First-principles data

* cubic double perovskite Sr2AlSbO6, +0.75% [110] uniaxial strain: DFT-PBE strain energy Es 0.478 meV/atom, applied uniaxial stress (σ > 0 for tension) 1.924 GPa
* PtNi3Si4 (P21), +3% uniaxial strain along [001]: DFT-PBE (remark: doubtful) strain energy Es 4.087 meV/atom
* ordered WSe1.5S0.5 (Cm), under biaxial strain of +0.8% in the (001) plane: GFN1-xTB (tight binding) strain energy Es 1.523 meV/atom, avg. in-plane stress (+ = tension) 1.645 GPa
* Ag2Cu2Al (R3m), under uniaxial strain of +3.6% in the [0001] direction, other dimensions fixed: EAM (force field) strain energy Es 8.747 meV/atom, applied uniaxial stress (σ > 0 for tension) 4.880 GPa
* YScAlN3 (P3m1), +2.4% [1-100] uniaxial strain: DFT (LDA) strain energy Es 5.466 meV/atom, applied uniaxial stress (σ > 0 for tension) 6.544 GPa
* ordered In0.4Ga0.2Al0.4P (R3m), under biaxial strain of -1% in the (10-10) plane: PET-MAD-S 1.6+D3(BJ) (machine-learned potential) strain energy Es 1.969 meV/atom, avg. in-plane stress (+ = tension) -1.465 GPa
* MnFe2 (Fmmm), +3% shear deformation between [001] and [100]: SevenNet-0 (machine-learned potential) (remark: doubtful: it relaxed to a cell whose proportions differ from the given one's by over 8%) strain energy Es 3.451 meV/atom, shearing stress 3.325 GPa
* NaSb (P21/c), +1.5% [100] uniaxial strain: PET-OMat-S (machine-learned potential) strain energy Es 0.334 meV/atom, applied uniaxial stress (σ > 0 for tension) 0.137 GPa
* InGa2Al2N5 (Cm), +2.4% uniaxial strain along [001]: PET-OMat-S (machine-learned potential) strain energy Es 3.445 meV/atom, applied uniaxial stress (σ > 0 for tension) 3.948 GPa
* Ta4VC5 (R-3m), under biaxial strain of -1% in the (0001) plane: PET-OMat-S (machine-learned potential) strain energy Es 3.899 meV/atom, avg. in-plane stress (+ = tension) -5.838 GPa
* K2HgO2 (I4/mmm), under biaxial strain of -1% in the (110) plane: DFT-PBE strain energy Es 1.198 meV/atom, avg. in-plane stress (+ = tension) -0.920 GPa
* ordered Mo0.875W0.125 (Im-3m), under uniaxial strain of -3% in the [001] direction, other dimensions fixed: EAM (force field) strain energy Es 21.55 meV/atom, applied uniaxial stress (σ > 0 for tension) -14.74 GPa
* α-silicon nitride (P31c), under biaxial strain of -2.4% in the (0001) plane: GFN1-xTB (tight binding) strain energy Es 14.57 meV/atom, avg. in-plane stress (+ = tension) -8.584 GPa
* ordered Ba0.5Sr0.5ZrO3 (Amm2), -1.5% [010] uniaxial strain: MACE-MPA-0 (machine-learned potential) strain energy Es 2.184 meV/atom, applied uniaxial stress (σ > 0 for tension) -3.092 GPa
* GaAl (R-3m), +1.5% biaxial strain in the (10-10) plane: DFT (LDA) (remark: doubtful) strain energy Es 1.179 meV/atom
* ordered Sc0.5Al0.25Ga0.25N (P3m1), -3.6% [1-100] uniaxial strain: PET-OMat-S (machine-learned potential) strain energy Es 9.187 meV/atom, applied uniaxial stress (σ > 0 for tension) -6.198 GPa
* pyrochlore yttrium hafnate, -0.5% [110] uniaxial strain: PET-OMat-S (machine-learned potential) strain energy Es 0.251 meV/atom, applied uniaxial stress (σ > 0 for tension) -1.238 GPa
* Ti4CN3 (Cmmm), +0.8% uniaxial strain along [001]: MACE-MPA-0 (machine-learned potential) strain energy Es 0.874 meV/atom, applied uniaxial stress (σ > 0 for tension) 3.630 GPa
* ordered Sn0.5Si0.5C (P-4m2), under biaxial strain of -3% in the (110) plane: DFT-PBEsol strain energy Es 23.73 meV/atom, avg. in-plane stress (+ = tension) -10.17 GPa
* ordered HgS0.5Se0.5 (P3m1), under biaxial strain of +2.4% in the (0001) plane: DFT-PBEsol strain energy Es 7.879 meV/atom, avg. in-plane stress (+ = tension) 2.036 GPa
* anatase-type tin dioxide (I41/amd), under biaxial strain of +1.2% in the (001) plane: DFT-PBEsol strain energy Es 2.626 meV/atom, avg. in-plane stress (+ = tension) 2.722 GPa
* ordered Ge0.75Si0.25O2 (P2/m), under biaxial strain of +1.6% in the (010) plane: rigid-ion Morse (force field) strain energy Es 6.624 meV/atom, avg. in-plane stress (+ = tension) 6.953 GPa
* ZnCNi3 (Pm-3m), under biaxial strain of +2% in the (001) plane: MACE-MPA-0 (machine-learned potential) strain energy Es 8.898 meV/atom, avg. in-plane stress (+ = tension) 6.486 GPa
* Ti2CN (P4/mmm), under uniaxial strain of +1.6% in the [100] direction, other dimensions fixed: GFN1-xTB (tight binding) strain energy Es 3.328 meV/atom, applied uniaxial stress (σ > 0 for tension) 6.432 GPa